Computed values

HSE06 on r2SCAN geometries gives the (0001) 1SSF(3,1) in SiC [P6₃mc] (4H polytype, Zhdanov notation read towards the Si face, 2% biaxial tensile strain in the plane) (remark: not checked against measurements) a planar fault energy of 13.6 mJ/m².

BEEF-vdW on rev-vdW-DF2 geometries gives an ordered monolayer of the phosphonic acid C10H6F17O3P (R-PO(OH)2 → RPO3H* + H*, R = 1H,1H,2H,2H-perfluorodecyl, H* on a surface anion) on bare monoclinic WO3(001) (3.69 molecules per nm², 2 per cell) (remark: this kind of calculation missed its lab check; such changes were mostly too negative; protons moved, so the layer isn't quite the equation's product) a coating-induced vacuum level shift without band bending of -0.13 eV.

CCSD(T)//ωB97X-D3(BJ) predicts that the gas-phase dissociative electron attachment e⁻ + CaH2 → CaH⁻ + H (remark: not checked against measurements) has an Eth (thermochemical, 0 K) of 1.66 eV.

HSE06-D3//r2SCAN+rVV10 gives AlCl3 adsorbed on amorphous Al2O3 with 7.2 F per nm² (coverage 0.90 per nm², intact) (remark: not checked against measurements; one small patch, and a learned potential made the glass; counts from the monomer, though the vapour can be largely dimers; the surface is metastable, as it has a lower form; a bond of the surface opens) an adsorption energy, negative when adsorption is favourable of -2.04 eV.

LAK on r2SCAN geometries gives an O atom (bonded to 2 In and 1 Ga; 2.69 Å from the defect) at an O vacancy (charge 0; the missing O was bonded to 1 In and 2 Ga; nearest metals Ga at 1.5 Å, In at 1.7 Å, Ga at 2.5 Å, Zn at 3.3 Å and In at 3.4 Å) in reduced-density amorphous InGaZnO₄ (ρ = 5.53 g cm⁻³) (remark: such values missed their lab check; a learned potential made the glass) a ¹⁷O QCC (C_Q) of 4.57 MHz.

DFT (LDA) predicts that Al₀.₆₇Sc₀.₃₃N (wurtzite), In content 16.7% of cation sites (relaxed lattice parameters and positions (zero stress), one Al₂₄Sc₁₆In₈N₄₈ SQS, no configurational averaging) (remark: not checked against measurements) has a unit-cell dimension a of 3.303 Å and a cell parameter c of 5.077 Å.

RPBE on r2SCAN+rVV10 geometries gives single Sn atom on free-standing monolayer 1H-MoS₂ with a single Mo vacancy (remark: the same calculation in r2SCAN+rVV10 missed its lab check) an Eb at the lowest-energy site, relative to the free atom (positive = bound) of 4.23 eV, a transition-state energy for penetration relative to the free atom of -2.61 eV, a most favorable site energy, adatom on the perfect sheet as reference of -3.59 eV and an energy relative to an adatom on the pristine sheet at the transition state for passing through of -1.98 eV.

transition-state theory on r2SCAN+rVV10 gives the reaction [C4H9S]* + Hf(MeCp)2Me(OMe) → Me* + [C4H9S]Hf(MeCp)2(OMe) (Hf(MeCp)2Me(OMe) = methoxo(methyl)bis(methylcyclopentadienyl)hafnium) at a full inhibitor layer of butanethiol (bound by BuSH → C4H9S* + ½ H2; 5.7 per nm²), less one molecule per cell, on clean Ru(0001) (10 Pa gas pressure, 1.57 nm² cell) (remark: not checked against measurements; from a constrained structure, not a true saddle; with estimated vibrations) a lg(A/s⁻¹) for the forward reaction of the adsorbed reactant, T = 250 °C of 10.5 and a log10 of the rate constant from the adsorbed state in s⁻¹ at 250 °C of -25.0.

CCSD(T)//ωB97X-D3(BJ) gives dissociative electron attachment to gas-phase CF₃OCHF₂ yielding CHF₂OCF₂⁻ + F (parent molecule: difluoromethyl trifluoromethyl ether) (remark: not checked against measurements) an Eth (thermochemical, 0 K) of 3.32 eV.

DFT (LDA) gives polar orthorhombic (Pca21) HfO2 with La on 6.25% of the cation sites and compensating vacancies on 1.56% of the O sites ((001) film at +1% biaxial strain, one quasi-random Hf30La2O63 cell, single domain, axis 1 the long one and 3 along the polarization as counted from fluorite) (remark: not checked against measurements) an elastic tensor component C44 of 89 GPa, an elastic tensor component C55 of 82 GPa and an elastic tensor component C66 of 114 GPa.

CCSD(T)//ωB97X-D3(BJ) predicts that dissociative electron attachment to gas-phase LuOCl yielding LuO⁻ + Cl (remark: not checked against measurements) has an Eth (thermochemical, 0 K) of 2.77 eV.

ωB97M-V//ωB97X-D3(BJ) predicts that the gas-phase dissociative electron attachment e⁻ + Ti(C5Me5) → Ti + C5Me5⁻ (remark: not checked against measurements; a ground state's spin is unsure) has an Eth (thermochemical, 0 K) of 1.87 eV.